Calculated properties

ordered Cs0.5Rb0.5CaAs (P4mm); r2SCAN+SOC; me* 0.25 mₑ
hexagonal FeInO3; r2SCAN (remark: not the ground state); lowest zone-center optical phonon frequency (negative if imaginary) 78.67 cm-1
MoNi2 (Cmcm); HSE06; electronic DOS in a window of about ±0.2 eV centered on the Fermi energy 0.354 states/eV per atom
rhombohedral tungsten disulphide, [11-20], [0001] shear strain component = +2.25%; HSE06+D3; lowest zone-center optical phonon frequency (negative if imaginary) 309.2 cm-1
Mg4O8PbSi (P3m1); PET-OMAD-S+D3(BJ) (machine-learned potential) (remark: doubtful: the cell is unstable against strain in DFT); bulk modulus B 110 GPa
ordered Mg0.4Hg0.6Te (I-4m2); HLE16; me* 0.11 mₑ
Ruddlesden-Popper Sr2TiO4 (I4/mmm), +1.2% shear strain between [110] and [001]; DD-r2SCANH; calculated Eg (direct) 4.465 eV
CuGa2Pd4Y (P4/mmm); r2SCAN; formation energy -0.6 eV per atom